First-principles data

We ran LAK on r²SCAN geometries on an O atom (bonded to 1 In, 1 Ga and 1 Zn; 3.82 Å from the defect) at an O vacancy (charge +2; the missing O was bonded to 3 In and 1 Ga; nearest metals Ga at 2.2 Å, In at 2.3 Å, In at 2.4 Å, In at 2.5 Å and Zn at 3.2 Å) in amorphous phase of In-Ga-Zn-O with 3:1:2 cation stoichiometry (remark: such values missed their lab check; a learned potential made the glass) and found that its ¹⁷O NMR quadrupolar coupling parameter C_Q is 3.70 MHz.
We ran scalar-relativistic r²SCAN on the Si + V system (two neutral atoms in free space) (lowest-energy electronic state found) and found that its energy difference ΔE between the second-lowest and lowest electronic configurations found at a separation of 0.15 Å is 0.34 eV, its energy difference ΔE between the second-lowest and lowest electronic configurations found at a separation of 0.2 Å is 0.19 eV, its energy difference ΔE between the second-lowest and lowest electronic configurations found at a separation of 0.3 Å is 0.54 eV, its energy difference ΔE between the second-lowest and lowest electronic configurations found at a separation of 0.35 Å is 0.19 eV, its energy difference ΔE between the second-lowest and lowest electronic configurations found at a separation of 0.4 Å is 0.36 eV and its energy difference ΔE between the second-lowest and lowest electronic configurations found at a separation of 0.45 Å is 0.75 eV.
When the gas-phase reaction Pd(dmap)2 + H2O → Pd(OH)(dmap) + Hdmap (dmap: 1-dimethylamino-2-propoxo) is calculated with transition-state theory on ωB97M(2)//PBE0-D3(BJ) (remark: not checked against measurements; the saddle lies below the separated products; the barrier from the reactants' complex may be much higher), the log10(k_obs/s⁻¹) under pseudo-first-order conditions, 100 Pa co-reactant, 200 °C is -10.1, the log10(k_obs/s⁻¹) under pseudo-first-order conditions, 100 Pa co-reactant, 300 °C is -6.5 and the log10(k_obs/s⁻¹) under pseudo-first-order conditions, 100 Pa co-reactant, 400 °C is -4.0.
When the reaction P (adatom) + Si (top layer) → P (top layer) + Si (adatom) (an adatom's exchange into the top layer) on adsorbate-free Si(001)-(2×1) strained biaxially by +1.5% in the surface plane (2.44 nm² surface cell) is calculated with RPBE//r²SCAN+rVV10 (remark: not checked against measurements; a bare dimer is flat rather than buckled in some state; on this stretched face a flat dimer may be lower), the reaction energy ΔE is 0.64 eV and the ΔE to the best-site product found is 0.08 eV.
We ran optB88-vdW//rev-vdW-DF2 on the elementary step Ru(cyclo[C(CHCH₃)CHCHCHCH])* → Ru* + cyclo[C(CHCH₃)CHCHCHCH]* over RuAl(100) with Al termination (remark: the same calculation in rev-vdW-DF2 missed its lab check; DFT didn't follow the whole path; the saddle is mainly another motion than the bond's breaking) and found that its forward activation barrier from the adsorbed reactant is 1.05 eV.
We ran B2GP-PLYP-D3(BJ)//ωB97X-D3(BJ) on the gas-phase EI fragmentation pathway CoI₃ + e⁻ → CoI₂ + I⁺ + 2e⁻ (remark: not checked against measurements; includes a large, rough spin-orbit shift) and found that its thermodynamic energy threshold E_thr at 0 K is 11.31 eV.
When HBr adsorbed on AlN(0001) with NH₂ on 3/4 of the top Al atoms and NH₃ on the remaining 1/4 (coverage 1.00 × 10¹⁴ cm⁻², molecular state) is calculated with HSE06-D3//r²SCAN+rVV10 (remark: not checked against measurements; the slab has an unscreened polarization field; at best metastable, as a reacted form is lower in r2SCAN+rVV10), the E_ads (negative for stable adsorption) is -0.24 eV.
When the reaction [C2H3O2]* + Ru(EtCp)(dmpd) → dmpd* + [C2H3O2]Ru(EtCp) (Ru(EtCp)(dmpd) = (2,4-dimethylpentadienyl)(ethylcyclopentadienyl)ruthenium) at a full inhibitor layer of acetic acid (bound by AcOH + NH2* → C2H3O2* + NH3; 4.3 per nm²), less one molecule per cell, on a-Si₃N₄ surface bearing 4.3 NH₂ groups and 4.3 NH groups per nm² (cell footprint 1.16 nm², gas pressure set to 10 Pa) is calculated with transition-state theory on ωB97M-V//r²SCAN+rVV10 (remark: not checked against measurements; from a constrained structure, not a true saddle; its edge-sharing tetrahedra may be unusually reactive; one patch of a glass that a learned potential made; the slab has a lower form; with estimated vibrations), the log k (base 10, k in s⁻¹) for the surface reaction from the adsorbed state at 250 °C is -33.4.
We ran LAK on r²SCAN geometries on SnO2 (P42/mnm) with Ta on 4.17% of the Sn sites (1.1×10²¹ cm⁻³) (periodic array of neutral dopants, at the undoped r2SCAN lattice, no spin-orbit coupling) (remark: not checked against measurements) and found that its Fermi energy above the conduction band edge for jellium doping of the pure host to the same electron density is 1.253 eV.
When loss of one Cl atom from adsorbed SiClF₂ to the surface, forming SiF₂* and Cl*, on Si-terminated NiSi₂(111) is calculated with rev-vdW-DF2 (remark: not checked against measurements), the ΔE_r (each adsorbed species calculated separately) is 0.19 eV.
When the reaction H2* → 2 H* on Si-terminated C49-TiSi2(021) (axes a < c < b) is calculated with harmonic transition-state theory on r²SCAN+rVV10//rev-vdW-DF2 (remark: the same calculation in rev-vdW-DF2 missed its lab check on barriers; DFT didn't follow the whole path), the lg(k_fwd/s⁻¹) at 200 °C is 8.4, the lg(k_fwd/s⁻¹) at 300 °C is 8.7, the lg(k_fwd/s⁻¹) at 400 °C is 8.9, the lg(k_rev/s⁻¹) at 300 °C, site-normalised, unit coverages is 3.7 and the base-10 logarithm of the reactive sticking coefficient at 300 °C is -2.5.
We ran optB88-vdW//r²SCAN+rVV10 on the reaction [C4H10O3Si]H* + MoCl5 → [C4H10O3Si]MoCl4* + HCl at a full inhibitor layer of butyltrihydroxysilane (bound by Si(nBu)(OH)3 + OH* → SiC4H11O3* + H2O; 3.6 per nm²), less one molecule per cell, on a-Al₂O₃ slab with 7.2 surface OH per nm² (1.11 nm² supercell) (remark: not checked against measurements; one patch of a glass that a learned potential made; the reference layer relaxed to a lower form; the slab has a lower form) and found that its transition-state level, with the zero of energy at the separated reactants is -0.52 eV, its activation barrier from the adsorbed state is 0.89 eV and its ΔE_r for non-interacting reactants going to non-interacting products is -0.89 eV.
When amorphous gallium zinc oxide (1:5 Ga:Zn) with one O replaced by N (at the oxygen site with four zinc nearest neighbours at 1.90, 1.95, 1.99 and 2.06 Å prior to defect formation) is calculated with HSE06 (relaxed in HSE06) (remark: a learned potential made the glass; not checked against measurements, and a related check on crystals missed; the RPA puts such levels lower in energy; one site in one model), the (+1/-1) level's depth below the conduction band minimum is 1.25 eV.
When an O atom (bonded to 2 In and 2 Zn at 1.97 to 2.24 Å) in amorphous phase of In-Ga-Zn-O with 2:1:1 cation stoichiometry (defect-free, melt-quenched sample 5) is calculated with HSE06 on r²SCAN geometries (remark: such values missed their lab check; a learned potential made the glass), the ¹⁷O NMR quadrupolar coupling parameter C_Q is -2.14 MHz.
We ran r²SCAN ΔSCF on r²SCAN+rVV10 geometries on a C atom (in CO; bonded to O, and to Ir of the surface; one of 2 alike) of reacted W(CO)6 (split into C4O4W (on Ir and O) and 2 × CO (on Ir)) on Ir(111), with a quarter layer of O in fcc hollows (2×2) (coverage 0.98 per nm²) (remark: its lab check passed, but had no case like this; other products may be lower) and found that its binding energy E_b of the carbon 1s level with respect to the Fermi energy after calibration to one experimental line is 286.11 eV.
When MoO2Cl2 adsorbed on a full inhibitor layer of bis(dimethylamino)dimethylsilane (bound by SiMe2(NMe2)2 + 2 H* → SiC4H13N* + C2H7N; 2.0 per nm²) on OH-terminated a-WO₃ (4.1 OH/nm²) as a model for tungsten native oxide (cell footprint 1.46 nm², gas pressure set to 10 Pa) is calculated with transition-state theory on r²SCAN+rVV10 (remark: not checked against measurements; one patch of a glass that a learned potential made; other bonds change too; with estimated vibrations), the log10(equilibrium coverage) of the molecularly adsorbed species at 400 °C, as a fraction of sites and with reactions neglected is -7.3.
We ran rev-vdW-DF2 on the reaction cyclo[BBB]* → BBB* on Ru(0001) and found that its transition-state B–B bond length for the bond being broken is 2.13 Å, its magnitude of the imaginary frequency at the transition state in the rigid-slab approximation is 258 cm-1, its q_ads(TS), net Bader charge is -0.22 e and its ZPE correction to E_a,fwd is -0.02 eV.
When an O atom (bonded to 1 In and 2 Zn; 3.41 Å from the defect) at an O vacancy holding one H (charge -1; as H on metal; the missing O was bonded to 1 In, 1 Ga and 2 Zn; nearest metals Ga at 1.9 Å, Zn at 2.4 Å, Zn at 2.5 Å, In at 2.9 Å and Ga at 3.4 Å) in amorphous InGaZnO₄ generated with a cooling rate of 270 K/ps is calculated with r²SCAN (remark: such values missed their lab check; a learned potential made the glass; it may ionize in a larger cell; metals trap two of the electrons, and in HSE06 such forms are almost never as stable as charge +1), the ¹⁷O NMR quadrupolar coupling parameter C_Q is 4.66 MHz and the η_Q is 0.56.
We ran r²SCAN+SOC on LiCaGe₂ (space group Pnma) (r2SCAN-optimized geometry with lattice parameters b < a < c) and found that its ballistic conductance per unit area across the (001) plane is 0.183 ×10¹⁵ S/m², its ballistic conductance per unit area across the (100) plane is 0.200 ×10¹⁵ S/m², its ballistic conductance per unit area across the (010) plane is 0.335 ×10¹⁵ S/m², its ballistic conductance per unit area across the (110) plane is 0.332 ×10¹⁵ S/m², its ballistic conductance per unit area across the (101) plane is 0.191 ×10¹⁵ S/m² and its ballistic conductance per unit area across the (011) plane is 0.325 ×10¹⁵ S/m².
When vacancy-compensated Al-doped Pca2₁ Hf₀.₅Zr₀.₅O₂, Al on 6.25% of cation sites and vacancies on 1.56% of O sites (unstressed, a single quasi-random Hf₁₅Zr₁₅Al₂O₆₃ supercell, uniform P reversal in which polar and spacer layers trade places) is calculated with GGA-PBEsol (remark: the same calculation in r2SCAN+rVV10 missed its lab check; real films switch at far lower fields), the theoretical intrinsic coercivity from the steepest slope of the polarization-reversal path, forward is 9.4 MV/cm and the intrinsic coercive field for backward switching, from the steepest slope of the energy path is 6.1 MV/cm.
When the gas-phase reaction Ta(NtBu)(NEt2)3 + HF → Ta(NtBu)F(NEt2)2 + HNEt2 is calculated with PBE0-D3(BJ) (remark: not checked against measurements; the reactants first form a complex; the barrier from the reactants' complex may be much higher), the enthalpy of activation at 298 K (one step, relative to separated reactants) is -34.0 kJ/mol and the activation entropy at 298 K and 1 bar for a single step, relative to separated reactants is -159 J/(mol K).
We ran rev-vdW-DF2 on the reaction 8/3 WSi2(s) + W(CO)6(g) → 3 SiO2(s) + 7/3 SiC(s) + 11/3 WC(s) (remark: this method missed its lab check, putting depositions too far uphill) and found that its ΔE_el for the reaction is -17.52 eV, its reaction free energy ΔG(T = 200 °C, p_i = 1 bar for each gas) is -15.44 eV, its reaction free energy ΔG(T = 300 °C, p_i = 1 bar for each gas) is -15.01 eV and its reaction free energy ΔG(T = 400 °C, p_i = 1 bar for each gas) is -14.57 eV.
When gaseous Ir(OMe)3 (name: trimethoxoiridium) is calculated with binary-encounter-Bethe (BEB) theory on Hartree-Fock orbitals with an ωB97M-V threshold (remark: not checked against measurements; Hartree-Fock's electronic state may differ from DFT's), the total electron-impact ionization cross section at 10 eV is 0.318 Å², the total electron-impact ionization cross section at 12 eV is 0.815 Å², the total electron-impact ionization cross section at 15 eV is 2.23 Å², the total electron-impact ionization cross section at 20 eV is 5.50 Å², the total electron-impact ionization cross section at 30 eV is 11.2 Å² and the total electron-impact ionization cross section at 50 eV is 16.4 Å².
When brookite TiO2 with 1 Sn for Ti in 8 formula units (stress-free) is calculated with LDA (remark: the same calculation in r2SCAN+rVV10 missed its lab check; these methods wrongly put other TiO2 phases below rutile; the brookite cell's phonons weren't tested), the E_rel (rutile reference) is -10.2 meV per formula unit.
We ran PBEsol ΔSCF on r²SCAN+rVV10 geometries on a surface Si atom (bonded to 3 Si, and to O of the adsorbate; level with the adsorbate-free surface's top heavy atom) beside reacted HCHO (turned into CH3O (with H from the slab, on Si)) on H/Si(100)-(2×1) (1 ML, one H per dimer atom) (coverage 0.85 × 10¹⁴ cm⁻²) (remark: other products may be lower) and found that its Si 2p3/2 core-level binding energy (CLBE, from the surface's pre-adsorption vacuum level, aligned to one measured peak) is 104.73 eV and its Si 2p3/2 binding energy shift relative to the substrate peak is 0.74 eV.
When the reaction Mo((CH3)3CN)* → Mo(CH3C(CH2)(CH3)N)* + H* on Mo/Si-terminated tetragonal MoSi2(110) is calculated with RPBE//rev-vdW-DF2 (remark: this method puts whole depositions too far uphill), the ΔE_r (each adsorbed species calculated separately) is 0.69 eV.
We ran ωB97M-V without VV10//ωB97X-D3(BJ) on gaseous AlF2I (name: difluoroiodoaluminium) and found that its total dipole moment is 1.13 D.
When the coincidence interface of Ru(0001) with O-terminated α-quartz SiO2(0001) (surface cell ratio 13:4, misorientation 13.9°, ε1 = -0.9% and ε2 = -0.9% in SiO₂) is calculated with GGA-PBEsol (remark: the same calculation in r2SCAN missed its lab check; an idealized interface; the bare oxygen-rich face may have a lower form), the work of adhesion (W_adh) is 4.21 J/m^2.
When Y on the Si site in quartz (SiO₂) (space group P3₂21) (lowest-energy configuration for each charge state) is calculated with HSE06 (remark: the supercell may bias an open shell's anisotropy; not checked against measurements), the ε(0/-1) − E_VBM at ΔV/V = -1.5% (hydrostatic) is 1.524 eV, the ε(0/-1) − E_VBM at ΔV/V = +1.5% (hydrostatic) is 1.453 eV, the CTL (0/-1) referenced to the valence band edge, -2% in-plane biaxial strain on (001) is 1.547 eV, the CTL (0/-1) referenced to the valence band edge, +2% in-plane biaxial strain on (001) is 1.398 eV, the CTL (0/-1) from the valence band edge at -1% strain, [100] uniaxial loading, most favourable orientation is 1.510 eV and the CTL (0/-1) from the valence band edge at +1% strain, [100] uniaxial loading, most favourable orientation is 1.486 eV.
We ran PBEsol ΔSCF on r²SCAN geometries on N on C's site next to a vacancy of C in 4H-SiC (space group P63mc) (4H polytype, charge -1, on the C site with 4 Si at 1.89 Å and the C site with 4 Si at 1.88 to 1.90 Å, atom: N with 3 Si at 1.79 Å, part of the defect) (remark: such values missed their lab check) and found that its N 1s BE shift referenced to the nitrogen-on-carbon defect with charge +1 is -2.04 eV.
We ran r²SCAN ΔSCF on r²SCAN+rVV10 geometries on a Cl atom (bonded to 3 Pt of the surface) of the adsorbed product of the step MoO2Cl2 → MoO2Cl* + Cl* on pristine platinum (111) substrate (coverage 0.94 × 10¹⁴ cm⁻²) (remark: its lab check passed, but had no case like this; the program warned about the relaxation's electronic state; the product may have lower forms) and found that its binding energy E_b of the chlorine 2p3/2 level with respect to the Fermi energy after calibration to one experimental line is 198.39 eV.
When the decomposition of surface-bound AlH₂I to surface-bound AlHI and hydrogen adatom on Cu(111) is calculated with RPBE//rev-vdW-DF2 (remark: this method puts whole depositions too far uphill; an adsorbate has partly split), the ΔE_r (each adsorbed species calculated separately) is -0.08 eV.